DFT results

YAG (Al₅O₁₂Y₃) (Ia3̄d), Au on the Y site (Au(Y)) / r2SCAN with HSE06 band edges / ZPL (e⁻ capture at q = 0) 3.63 eV / d_FC (electron capture, initial charge state 0) 1.18 eV / average phonon energy for electron capture in charge state 0 67 meV / lower bound on the Huang–Rhys factor S for electron capture in charge state 0 17.7 / classical barrier height E_b for radiationless electron capture at defect charge 0 1.28 eV / full width at half maximum of the emission band at 300 K for electron capture at charge 0 0.71 eV
antiferroelectric O₃PbZr, Mo on the Zr site (Mo(Zr)) / HSE / ZPL (h⁺ capture at q = +1) 2.02 eV / Franck–Condon shift for hole capture at charge +1 1.00 eV / mean phonon energy ħω for hole capture at q = +1 72 meV / classical activation barrier to radiationless hole capture at a centre of charge +1 0.26 eV / emission peak energy for radiative hole capture in charge state +1 1.02 eV / PL FWHM (300 K, hole capture, initial charge +1) 0.67 eV
GaInO₄Zn (R3m), Si on the O site (Si(O)), Wyckoff 3a site, coordinated by 1 Zn and 3 In, mean neighbour distance 2.13 Å / r2SCAN with HSE06 band edges (remark: a lower state may be missing; an unsure finite-size correction) / ZPL (e⁻ capture at q = +6) 1.81 eV / d_FC (electron capture, initial charge state +6) 0.78 eV / average phonon energy for electron capture in charge state +6 20 meV / lower bound on the Huang–Rhys factor S for electron capture in charge state +6 39.0 / classical barrier height E_b for radiationless electron capture at defect charge +6 0.34 eV / full width at half maximum of the emission band at 300 K for electron capture at charge +6 0.48 eV
CdMg₃Te₄ (P4̄3m), Cr on the Mg site (Cr(Mg)), ordered alloy / DD-RSH-CAM (remark: this method missed its lab check on levels) / ZPL (h⁺ capture at q = -1) 2.55 eV / Franck–Condon shift for hole capture at charge -1 0.20 eV / mean phonon energy ħω for hole capture at q = -1 26 meV / S (Huang–Rhys, lower bound) for h⁺ capture at q = -1 7.8 / classical activation barrier to radiationless hole capture at a centre of charge -1 6.81 eV / emission peak energy for radiative hole capture in charge state -1 2.35 eV
Al₃N₄Y (Cm), K on the Al site (K(Al)), ordered-alloy cell, site 2a, N coordination number 4, mean interatomic distance to these N atoms 1.95 Å / DD-RSH-CAM / ZPL (e⁻ capture at q = -1) 2.19 eV / d_FC (electron capture, initial charge state -1) 0.92 eV / average phonon energy for electron capture in charge state -1 62 meV / lower bound on the Huang–Rhys factor S for electron capture in charge state -1 14.8 / classical barrier height E_b for radiationless electron capture at defect charge -1 0.44 eV / PL peak position for radiative electron capture by the -1 charge state 1.27 eV
O₆Pb₂TiZr (R3m), Ag at an interstitial site (Agᵢ) / r2SCAN with HSE06 band edges (remark: a lower state may be missing; a charge may not be stable) / ZPL (e⁻ capture at q = +2) 2.76 eV / d_FC (electron capture, initial charge state +2) 0.98 eV / average phonon energy for electron capture in charge state +2 58 meV / lower bound on the Huang–Rhys factor S for electron capture in charge state +2 17.0 / classical barrier height E_b for radiationless electron capture at defect charge +2 0.80 eV / full width at half maximum of the emission band at 300 K for electron capture at charge +2 0.63 eV
Ge₄SSe₃ (P1̄), Pd on the Ge site (Pd(Ge)), ordered alloy, Wyckoff 2i, site coordination 1 S + 2 Se, d_avg = 2.53 Å / HSE / ZPL (h⁺ capture at q = -2) 0.85 eV
Al₈As₇Sb (F4̄3m), Sn on the As site (Sn(As)), ordered alloy, 24g site, CN = 4 (Al), mean bond 2.47 Å / HSE (remark: not checked against measurements) / ZPL (e⁻ capture at q = 0) 0.91 eV / d_FC (electron capture, initial charge state 0) 0.29 eV / average phonon energy for electron capture in charge state 0 36 meV / lower bound on the Huang–Rhys factor S for electron capture in charge state 0 8.1 / classical barrier height E_b for radiationless electron capture at defect charge 0 0.33 eV / PL peak position for radiative electron capture by the 0 charge state 0.62 eV
Ga7AlAs8 (F-43m), Nb on Ga's site, an ordered alloy, on the 4a site with 4 As neighbours at a mean 2.46 Å / DD-RSH-CAM / ZPL (e⁻ capture at q = +1) 1.36 eV / d_FC (electron capture, initial charge state +1) 0.10 eV / average phonon energy for electron capture in charge state +1 27 meV / lower bound on the Huang–Rhys factor S for electron capture in charge state +1 3.8 / classical barrier height E_b for radiationless electron capture at defect charge +1 3.83 eV / PL peak position for radiative electron capture by the +1 charge state 1.26 eV
InAl3P4 (P-43m), Rh on Al's site, an ordered alloy / r2SCAN with HSE06 band edges / ZPL (e⁻ capture at q = +1) 1.59 eV / d_FC (electron capture, initial charge state +1) 0.16 eV / average phonon energy for electron capture in charge state +1 36 meV / lower bound on the Huang–Rhys factor S for electron capture in charge state +1 4.4 / classical barrier height E_b for radiationless electron capture at defect charge +1 3.16 eV / full width at half maximum of the emission band at 300 K for electron capture at charge +1 0.23 eV
cubic O₃Sc₂, Mo at an interstitial site (Moᵢ) / DD-RSH-CAM (remark: a lower state may be missing; a charge may not be stable; this method missed its lab check on levels) / ZPL (h⁺ capture at q = +2) 3.82 eV / Franck–Condon shift for hole capture at charge +2 0.96 eV / emission peak energy for radiative hole capture in charge state +2 2.87 eV / PL FWHM (300 K, hole capture, initial charge +2) 0.66 eV
alpha-AlF3 (R-3c), Pb on Al's site / r2SCAN with HSE06 band edges (remark: this method missed its lab check on levels) / ZPL (e⁻ capture at q = 0) 5.41 eV / d_FC (electron capture, initial charge state 0) 1.62 eV / average phonon energy for electron capture in charge state 0 73 meV / classical barrier height E_b for radiationless electron capture at defect charge 0 2.23 eV / full width at half maximum of the emission band at 300 K for electron capture at charge 0 0.86 eV
MgZnSe2 (P-4m2), P on Zn's site, an ordered alloy / DD-RSH-CAM / ZPL (h⁺ capture at q = 0) 2.17 eV / Franck–Condon shift for hole capture at charge 0 1.00 eV / mean phonon energy ħω for hole capture at q = 0 17 meV / S (Huang–Rhys, lower bound) for h⁺ capture at q = 0 59.7 / classical activation barrier to radiationless hole capture at a centre of charge 0 0.34 eV / emission peak energy for radiative hole capture in charge state 0 1.17 eV
CN₄Si₂ (Aea2), Nb on the Si site (Nb(Si)) / DD-RSH-CAM (remark: this method missed its lab check on levels) / ZPL (e⁻ capture at q = +1) 4.06 eV / d_FC (electron capture, initial charge state +1) 0.85 eV / average phonon energy for electron capture in charge state +1 128 meV / classical barrier height E_b for radiationless electron capture at defect charge +1 3.05 eV / PL peak position for radiative electron capture by the +1 charge state 3.21 eV / full width at half maximum of the emission band at 300 K for electron capture at charge +1 0.78 eV
Al₇GaN₈ (Cm), Sc on the Al site (Sc(Al)), ordered-alloy cell, site 2a, N coordination number 4, mean interatomic distance to these N atoms 1.90 Å / DD-RSH-CAM / ZPL (e⁻ capture at q = +1) 5.76 eV / d_FC (electron capture, initial charge state +1) 0.84 eV / average phonon energy for electron capture in charge state +1 74 meV / lower bound on the Huang–Rhys factor S for electron capture in charge state +1 11.3 / classical barrier height E_b for radiationless electron capture at defect charge +1 7.22 eV / PL peak position for radiative electron capture by the +1 charge state 4.92 eV
hafnon (HfO₄Si), Er on the Si site (Er(Si)) / r2SCAN with HSE06 band edges + a polaron self-interaction correction (remark: this method missed its lab check on levels) / ZPL (e⁻ capture at q = 0) 5.17 eV / d_FC (electron capture, initial charge state 0) 1.52 eV / average phonon energy for electron capture in charge state 0 84 meV / classical barrier height E_b for radiationless electron capture at defect charge 0 2.20 eV / full width at half maximum of the emission band at 300 K for electron capture at charge 0 0.87 eV